Calculated properties

1. GaNH₃F₃ homobilayer: r²SCAN+rVV10 gap between the layers' outermost nuclei 1.54 Å